Computed values

BaO<sub>2</sub> (I4<sub>1</sub>/amd, no. 141) by DFT (LDA) (remark: doubtful: a missing or small moment may come from starting with too little spin, or none) -> electronic DOS in a window of about ±0.2 eV centered on the Fermi energy 1.206 states/eV per atom, total energy with respect to the I4/mmm structure 1070 meV atom⁻¹
NiCu<sub>2</sub> (I4/mmm, no. 139), fixed NiAu<sub>2</sub> cell by PET-OMat-S (machine-learned potential) (remark: without LO-TO splitting) -> maximum zone-center phonon frequency (no LO-TO splitting) 141 cm-1
TiMoPtCu (Pmmm, no. 47) by r2SCAN+rVV10 -> cell volume per atom 14.3 Å³/atom
WTiO<sub>4</sub> (Imm2, no. 44) by optB86b-vdW -> electronic DOS in a window of about ±0.2 eV centered on the Fermi energy 0.300 states/eV per atom
CoPdB<sub>2</sub> (Amm2, no. 38) by MACE-MPA-0 (machine-learned potential) -> cell volume per atom 9.2 Å³/atom
Ta<sub>2</sub>NbN<sub>3</sub> (P-62c, no. 190) by DFT (r2SCAN) -> cell volume per atom 11.4 Å³/atom
ordered Sn<sub>0.5</sub>Ge<sub>0.5</sub> (P-3m1, no. 164) by DFT-PBEsol -> (ρλ)_ab 32.85 10⁻¹⁶ Ω m², out-of-plane (c-axis) ρλ product 58.15 10⁻¹⁶ Ω m²
Ga5AlN2Sb4 (P3m1) by hybrid DFT (HSE06) -> lowest zone-center optical phonon frequency (negative if imaginary) -90.43 cm-1